r2SCAN+rVV10 run on CsLaO2 in R-3m finished: incompressibility = 74 GPa